First-principles data

compound & case & method & E_k of SiH3 normal to the surface (t = 12.38 fs) [eV] & E_k of SiH3 normal to the surface (t = 22.9 fs) [eV] & E_k of SiH3 normal to the surface (t = 38.3 fs) [eV] & E_k of SiH3 normal to the surface (t = 60.3 fs) [eV] & E_k of SiH3 normal to the surface (t = 93.3 fs) [eV] \\
\hline
initially bare Si(111), with adatoms and rest atoms (2×2), then modified (added H: 15.6 per nm²) & recoil ejection of SiH3 from the surface, kick along the outward normal to the group SiH3 as a whole, which has 1 Si-Si bond to the surface and whose Si lies 0.73 Å below the highest atom, 1.54 nm² cell at 0 K, one trajectory after a recoil of 3.928 eV & r2SCAN molecular dynamics & 3.09 & 2.21 & 1.28 & 0.57 & 0.23 \\